Calculated properties

formula & system & theory & remark & result \\
\hline
non-crystalline In-Ga oxide of metal composition In:Ga = 2:1 & In atom (neighbours O at 2.17, 2.23, 2.23, 2.25 and 2.29 Å; H at 1.86 Å; nearest metal In at 3.19 Å; 1.86 Å from the defect) at an O vacancy holding two H (charge 0; as two H on metals; the missing O was bonded to 4 In; nearest metals In at 2.1 Å, In at 2.2 Å, In at 2.6 Å, In at 2.6 Å and In at 3.5 Å) & LAK on r²SCAN geometries & such values missed their lab check, which had only other elements; a learned potential made the glass & ¹¹⁵In C_Q 132 MHz; electric field gradient asymmetry parameter 0.67 \\
amorphous In-Ga-Zn-O (In:Ga:Zn = 4:1:1) & In atom (bonded to 5 O and 1 H; to 6 O without the defect; 2.07 Å from the defect) at an O vacancy holding two H (charge +2; as one H on metal and a hydroxyl; the missing O was bonded to 3 In and 1 Zn; nearest metals Zn at 1.9 Å, In at 2.1 Å, In at 2.2 Å, In at 2.4 Å and In at 3.6 Å) & LAK on r²SCAN geometries & such values missed their lab check, which had only other elements; a learned potential made the glass & ¹¹⁵In C_Q 108 MHz \\
a-InGaZnO$_{4}$ model prepared by cooling at 270 K/ps & In atom (bonded to 6 O at 2.08 to 2.62 Å), undefected host, quenched structure no. 2 & HSE06 on r²SCAN geometries & such values missed their lab check, which had only other elements; a learned potential made the glass & ¹¹⁵In C_Q -286 MHz \\
amorphous-phase In$_{2}$O$_{3}$ & In atom (bonded to 7 O; 3.60 Å from the defect) at an O vacancy holding one H (charge +1; as H on metal; the missing O was bonded to 3 In; nearest metals In at 1.9 Å, In at 2.0 Å, In at 2.9 Å, In at 3.6 Å and In at 3.7 Å) & LAK on r²SCAN geometries & such values missed their lab check, which had only other elements; a learned potential made the glass & ¹¹⁵In C_Q 127 MHz \\
amorphous In-Ga-Zn-O (In:Ga:Zn = 5:1:6) & In atom (bonded to 6 O at 2.12 to 2.52 Å), undefected host, quenched structure no. 1 & r²SCAN with semicore states & such values missed their lab check, which had only other elements; a learned potential made the glass & ¹¹⁵In C_Q -216 MHz \\
non-crystalline In-Ga oxide of metal composition In:Ga = 1:1 & In atom (bonded to 6 O; 3.19 Å from the defect) at interstitial H (charge -1; as H on metal; nearest metals Ga at 1.7 Å, Ga at 2.2 Å, In at 2.3 Å, In at 2.9 Å and Ga at 3.1 Å) & DFT-r2SCAN & such values missed their lab check, which had only other elements; a learned potential made the glass; usually not the lowest form at this charge; includes a lasting rearrangement of the glass & ¹¹⁵In C_Q 348 MHz; electric field gradient asymmetry parameter 0.34 \\
amorphous In-Ga-Zn-O (In:Ga:Zn = 2:2:1) & In atom (bonded to 6 O; to 5 O without the defect; 3.31 Å from the defect) at interstitial H (charge -1; as H on metal; nearest metals In at 1.8 Å, In at 2.0 Å, Ga at 2.8 Å, In at 3.1 Å and Zn at 3.2 Å) & LAK on r²SCAN geometries & such values missed their lab check, which had only other elements; a learned potential made the glass; usually not the lowest form at this charge & ¹¹⁵In C_Q -260 MHz \\
amorphous In-Ga-Zn oxide (In:Ga:Zn = 1:1:2) & In atom (bonded to 6 O; 2.99 Å from the defect) at interstitial H (charge -1; as a hydroxyl; nearest metals Zn at 2.3 Å, Zn at 2.3 Å, Ga at 2.5 Å, Ga at 2.8 Å and In at 3.0 Å) & LAK on r²SCAN geometries & such values missed their lab check, which had only other elements; a learned potential made the glass; metals trap two of the electrons, and in HSE06 such forms are almost never as stable as charge +1 & ¹¹⁵In C_Q -194 MHz \\
amorphous In-Zn oxide (In:Zn = 2:1) & In atom (bonded to 5 O; to 6 O without the defect; 2.10 Å from the defect) at an O vacancy holding one H (charge -1; as H on metal; the missing O was bonded to 3 In; nearest metals In at 1.5 Å, In at 2.1 Å, In at 2.4 Å, Zn at 2.4 Å and In at 3.6 Å) & DFT-r2SCAN & such values missed their lab check, which had only other elements; a learned potential made the glass; it may ionize in a larger cell; metals trap two of the electrons, and in HSE06 such forms are almost never as stable as charge +1; includes a lasting rearrangement of the glass & ¹¹⁵In C_Q -275 MHz; electric field gradient asymmetry parameter 0.80 \\
amorphous In-Ga-Zn-O (In:Ga:Zn = 2:1:1) & In atom (bonded to 6 O at 2.09 to 2.34 Å), undefected host, quenched structure no. 3 & r²SCAN with semicore states & such values missed their lab check, which had only other elements; a learned potential made the glass & ¹¹⁵In C_Q -276 MHz \\
amorphous In-Ga-Zn-O (In:Ga:Zn = 5:1:3) & In atom (bonded to 6 O at 2.09 to 2.26 Å), undefected host, quenched structure no. 1 & HSE06 on r²SCAN geometries & such values missed their lab check, which had only other elements; a learned potential made the glass & ¹¹⁵In C_Q 118 MHz \\
non-crystalline In-Zn oxide of metal composition In:Zn = 5:1 & In atom (bonded to 6 O at 2.12 to 2.31 Å), undefected host, quenched structure no. 2 & LAK on r²SCAN geometries & such values missed their lab check, which had only other elements; a learned potential made the glass & ¹¹⁵In C_Q -94 MHz \\
amorphous In-Zn oxide (In:Zn = 1:1) & In atom (bonded to 6 O; 3.64 Å from the defect) at an O vacancy holding one H (charge +1; as H on metal; the missing O was bonded to 1 In and 3 Zn; nearest metals Zn at 1.9 Å, Zn at 2.0 Å, Zn at 2.1 Å, Zn at 2.7 Å and In at 3.0 Å) & DFT-r2SCAN & such values missed their lab check, which had only other elements; a learned potential made the glass; includes a lasting rearrangement of the glass & ¹¹⁵In C_Q -128 MHz; electric field gradient asymmetry parameter 0.84 \\
amorphous In-Ga-Zn-O (In:Ga:Zn = 1:2:1) & In atom (bonded to 5 O and 1 H; to 5 O without the defect; 1.95 Å from the defect) at an O vacancy holding two H (charge +2; as one H on metal and a hydroxyl; the missing O was bonded to 1 In, 2 Ga and 1 Zn; nearest metals Zn at 1.8 Å, In at 2.0 Å, Ga at 2.4 Å, Ga at 2.8 Å and Ga at 3.2 Å) & HSE06 on r²SCAN geometries & such values missed their lab check, which had only other elements; a learned potential made the glass; includes a lasting rearrangement of the glass; the sign means little, as η is near 1 & ¹¹⁵In C_Q 109 MHz \\
amorphous In-Ga-Zn-O (In:Ga:Zn = 1:3:2) & In atom (bonded to 5 O at 2.08 to 2.30 Å), undefected host, quenched structure no. 5 & HSE06 on r²SCAN geometries & such values missed their lab check, which had only other elements; a learned potential made the glass; the sign means little, as η is near 1 & ¹¹⁵In C_Q -286 MHz \\
amorphous In-Ga oxide (In:Ga = 3:1) & In atom (bonded to 4 O; 2.87 Å from the defect) at an O vacancy (charge 0; the missing O was bonded to 2 In and 1 Ga; nearest metals Ga at 1.6 Å, In at 2.0 Å, In at 2.6 Å, In at 2.9 Å and In at 3.7 Å) & DFT-r2SCAN & such values missed their lab check, which had only other elements; a learned potential made the glass & ¹¹⁵In C_Q -268 MHz; electric field gradient asymmetry parameter 0.38 \\